Computed values

At the PET-MAD-S 1.6 (machine-learned potential) level, the (11-20) surface of PbSnSTe (R3m) (6.5 Å film) shows a surface formation energy of 0.41 J m⁻². At the DFT (PBE) level, TaNb2N3(010) surface (Cm) (d_slab = 4.4 Å) (remark: doubtful: it includes the strain energy of another functional's geometry) shows a surface formation energy of 3.06 J m⁻². According to SevenNet-l3i5+D3(BJ) (machine-learned potential), alpha-NaFeO2-type KBiS2(11-20) surface (d_slab = 10.2 Å) has a surface formation energy of 0.59 J m⁻². At the r²SCAN+D3(BJ) level, ScGa3C3(11-20) surface (P-6m2) (d_slab = 6.9 Å) (remark: doubtful: it includes the strain energy of another functional's geometry) shows a surface formation energy of 0.34 J m⁻². At the PBE+D3 level, Au6Ag(001) surface (C2/m) (d_slab = 12.7 Å) (remark: doubtful: it includes the strain energy of another functional's geometry) shows a surface formation energy of 1.71 J m⁻². According to DFT (PBE), VCoSi(010) surface (Pnma) (d_slab = 7.1 Å) has a surface formation energy of 2.98 J m⁻². According to DFT (PBEsol), Mg2SnSiN4(100) surface (I-4) (d_slab = 9.4 Å) has a surface formation energy of 2.90 J m⁻². At the DFT (PBEsol) level, SnGe2O6(001) surface (C2/c) (d_slab = 5.3 Å) shows a surface formation energy of 1.23 J m⁻². According to DFT (PBEsol), the (110) surface of half-Heusler TiCoSb (F-43m) (6.2 Å film) (remark: doubtful: it includes the strain energy of another functional's geometry) has a surface formation energy of 2.17 J m⁻². According to DFT (r2SCAN), alpha-Ga2O3(0001) surface (R-3c) (d_slab = 9.1 Å) (remark: doubtful: it includes the strain energy of another functional's geometry) has a surface formation energy of 1.36 J m⁻². According to optB88-vdW, TaSiC2(11-20) surface (R3m) (d_slab = 4.8 Å) (remark: doubtful: it includes the strain energy of another functional's geometry) has a surface formation energy of 2.16 J m⁻². According to PET-OMat-S (machine-learned potential), MnCo(11-20) surface (P-6m2) (d_slab = 7.3 Å) has a surface formation energy of 2.77 J m⁻². According to CHGNet 0.3.0 (machine-learned potential), the (001) surface of Ir2Co3 (Immm) (6.5 Å film) has a surface formation energy of 2.20 J m⁻². According to DFT (PBEsol), SnSi3C4(11-20) surface (P3m1) (d_slab = 8.0 Å) has a surface formation energy of 2.21 J m⁻². According to DFT (PBEsol), the (11-20) surface of GaInAsSb (R3m) (6.6 Å film) has a surface formation energy of 0.48 J m⁻². At the r²SCAN+SOC level, Sr4In2PN(010) surface (Amm2) (d_slab = 5.9 Å) (remark: doubtful: it includes the strain energy of another functional's geometry) shows a surface formation energy of 0.73 J m⁻². At the DFT (PBE) level, Sc4GaN5(110) surface (C2/m) (d_slab = 11.9 Å) (remark: doubtful: it includes the strain energy of another functional's geometry) shows a surface formation energy of 2.51 J m⁻². At the DFT (PBEsol) level, cristobalite-like GeSe2(110) surface (I-42d) (d_slab = 8.2 Å) shows a surface formation energy of 0.53 J m⁻². According to DFT (r2SCAN), MoRu(11-20) surface (P-6m2) (d_slab = 5.5 Å) has a surface formation energy of 2.80 J m⁻². According to DFT (PBEsol), W2GeSi3(010) surface (Cmmm) (d_slab = 11.9 Å) has a surface formation energy of 2.43 J m⁻². Experiment gives Co (Fm-3m) a mean surface energy of 1.95 J/m² (solid-vapour, near melting point). At the DFT (PBEsol) level, Co(001) surface (Fm-3m) (d_slab = 19.4 Å) (remark: doubtful: it includes the strain energy of another functional's geometry) shows a surface formation energy of 2.97 J m⁻². At the DFT (PBEsol) level, TiW4(010) surface (Fmmm) (d_slab = 9.0 Å) shows a surface formation energy of 3.27 J m⁻². At the CHGNet 0.3.0 (machine-learned potential) level, MnPtSb(110) surface (F-43m) (d_slab = 11.0 Å) shows a surface formation energy of 0.51 J m⁻². At the r²SCAN+D3(BJ) level, chalcopyrite BeSnP2(110) surface (d_slab = 9.5 Å) shows a surface formation energy of 1.18 J m⁻². According to DFT (PBE), In4AlSb5(100) surface (Imm2) (d_slab = 4.6 Å) (remark: doubtful: it includes the strain energy of another functional's geometry) has a surface formation energy of 0.35 J m⁻². At the MACE-MPA-0 (machine-learned potential) level, Ni2GeSi(100) surface (Pmn2_1) (d_slab = 10.1 Å) shows a surface formation energy of 1.58 J m⁻². At the DFT (PBEsol) level, Mn3Fe4(0001) surface (R-3m) (d_slab = 5.6 Å) (remark: doubtful) shows a surface formation energy of 2.60 J m⁻². According to BLYP, the (010) surface of Ru2Pt (Immm) (9.6 Å film) (remark: doubtful: it includes the strain energy of another functional's geometry) has a surface formation energy of 2.16 J m⁻². Measurements on CdO (Fm-3m) find a mean surface energy of 0.5 J/m² (rough surface enthalpy from heat of dissolution of powder, heat of solution calorimetry). According to DFT (PBEsol), B1 CdO(110) surface (d_slab = 9.9 Å) has a surface formation energy of 1.36 J m⁻². At the PET-MAD-S 1.6 (machine-learned potential) level, Al4N3P(11-20) surface (P3m1) (d_slab = 6.5 Å) shows a surface formation energy of 1.20 J m⁻². According to PBE+D4, Ga2AlAs3(11-20) surface (P3m1) (d_slab = 6.1 Å) (remark: doubtful: it includes the strain energy of another functional's geometry) has a surface formation energy of 0.92 J m⁻². At the LAK level, Zn5S3SeTe(100) surface (Imm2) (d_slab = 5.9 Å) (remark: doubtful: it includes the strain energy of another functional's geometry) shows a surface formation energy of 0.48 J m⁻².